## Cu2SiS3 in Cmc21
Boltzmann equation in r²SCAN results
wave-like tunneling fraction of the lattice thermal conductivity at 300 K from the Boltzmann transport equation with r2SCAN: 1.91 %
highest-to-lowest directional ratio of lattice thermal conductivity κ$_{l}$ at 300 K obtained by solving the BTE with r2SCAN force constants: 1.09
r2SCAN BTE phonon thermal conductivity κ$_{ph}$ in the direction of poorest heat conduction at 300 K: 5.81 W/mK
r2SCAN Boltzmann-equation mean phonon linewidth relative to frequency at 300 K: 2.98 %
r2SCAN direction-averaged lattice thermal conductivity κ$_{L}$ at 300 K: 5.98 W/mK
observed: thermal conductivity 2.3 W/(m K) (high-temperature allotrope, polycrystal, 298 K)

## praseodymium aluminium borate in #155
DFT-r2SCAN results
enthalpy of formation: -3.06 eV atom⁻¹

## SbAs3Se6 in P-1
r²SCAN+rVV10 results
net magnetization: 0.00 μB/atom

## W2Mo3Si3 in Ibam, (110) surface
DFT-r2SCAN results
surface energy per unit area: 2.43 J m⁻²